## NiCuGe₃O₈ [Cm, No. 8], under biaxial strain of -2.25% in the (100) plane, other dimensions fixed
PBEsol results
largest local magnetic moment (spin contribution): 1.562 μB
avg. in-plane stress (+ = tension): -11.54 GPa

## InGeCrF6 [P3], +1.5% uniaxial strain along [11-20], other dimensions held
LDA results
largest local magnetic moment (spin contribution): 2.699 μB

## RuLiF₆ [R3̄, No. 148]
HSE06 results
largest local magnetic moment (spin contribution): 1.891 μB

## Mn2CoAl [P4mm]
r²SCAN results
remark: doubtful: a reported test of magnetic order or of stability may not show what is said of it
largest local magnetic moment (spin contribution): 3.407 μB

## copper metasilicate [Pmma, No. 51], uniaxial strain ε = +3% along [010]
HSE06+D3(BJ) results
remark: not the ground state
largest local magnetic moment (spin contribution): 0.780 μB
E(ε) − E(0): 11.40 meV per atom
axial stress under uniaxial loading (tensile positive): 10.83 GPa

## Al₄NbEr [F4̄3m, No. 216]
B3PW91 results
largest local magnetic moment (spin contribution): 2.885 μB

## M'-type gadolinium tantalate
rev-vdW-DF2+U results
largest local magnetic moment (spin contribution): 6.842 μB

## thallium cobalt trichloride [P6₃/mmc, No. 194], ε_biax = -1.6% in the (101̄0) plane
r²SCAN results
largest local magnetic moment (spin contribution): 2.603 μB